Calculated properties

crystal & symmetry & system & theory & remark & result & experiment \\
\hline
MgCN2 & R-3m & +1% biaxial strain in the (0001) plane & PBEsol & without LO-TO splitting & highest optical phonon frequency at Γ 2135 1/cm & - \\
Mo3TiC2Ge2 & P3m1 & - & PBEsol & - & volume 13 A^3/atom & - \\
Mg3IrAu2 & P4/mmm & - & HSE06 & - & elastic stiffness constant C$_{33}$ 119.2 GPa; elastic stiffness constant C$_{44}$ 65.06 GPa; Poisson's ratio (Voigt–Reuss–Hill average) 0.301; longitudinal sound velocity v$_{l}$ (polycrystalline) 3.901 km s⁻¹; aggregate shear-wave velocity V$_{S}$ 2.082 km s⁻¹; θ$_{D}$ from elastic constants 271.4 K & - \\
B$_{2}$AsSb & P-4m2, no. 115 & [001] axis strained uniaxially by -2.25% & PBEsol & - & volume 16 A^3/atom & - \\
La$_{4}$SnP & P4/mmm, no. 123 & - & HSE12+SOC & - & mean density of states in a window of roughly ±0.2 eV centred on E$_{F}$ 0.537 states/eV per atom & - \\
CdAu2Ag6Zn3 & C2/m & - & PBEsol & - & formation energy -0.1 eV atom⁻¹ & - \\
ZrGa$_{2}$Ge & I4/mmm, no. 139 & - & r²SCAN & - & phonon resistivity ρ$_{ph}$ perpendicular to c at room temperature 33.73 micro-ohm cm; phonon-induced electrical resistivity in the c direction at room temperature 30.01 micro-ohm cm; e-ph coupling constant 0.909; electron MFP at room temperature 3.505 nm & - \\
Ag4InSn3Sb4 & Pm & - & PBEsol & - & mixing enthalpy with respect to Ima2 AgInSb and Ima2 AgSnSb -1.005 meV atom⁻¹ & - \\
CsCl-type CsI & Pm-3m, no. 221 & P = 2 GPa & PBEsol & - & Poisson's ratio (Voigt–Reuss–Hill average) 0.268; longitudinal sound velocity v$_{l}$ (polycrystalline) 2.719 km s⁻¹; aggregate shear-wave velocity V$_{S}$ 1.532 km s⁻¹; θ$_{D}$ from elastic constants 147.5 K & CsI (CsCl structure, Pm-3m) at ambient pressure: transverse speed of sound = 1.267 km/s (polycrystal, derived from elastic constants and density, VRH average), Debye temperature = 126.2 K (0 K, from elastic constants, low-temperature limit); CsI (CsCl type, Pm-3m) at ambient pressure: Poisson's ratio = 0.26, longitudinal speed of sound = 2.225 km/s (286 K, Hill average from single-crystal constants, ultrasonic pulse) \\
B$_{2}$AsN & P-4m2, no. 115 & +0.5% (001) biaxial strain & HSE06 & without LO-TO splitting & highest optical phonon frequency at Γ 884 1/cm & - \\
SnPb6S3Te4 & Cm & - & PET-MAD-S 1.6 (machine-learned potential) & - & lowest q = 0 optical phonon frequency ν$_{opt}$ (minus sign if imaginary) 15.94 1/cm & - \\
AgAlTe$_{2}$ & Pmn2$_{1}$, no. 31 & -0.8% (100) biaxial strain & PBEsol & - & lowest q = 0 optical phonon frequency ν$_{opt}$ (minus sign if imaginary) 21.23 1/cm & - \\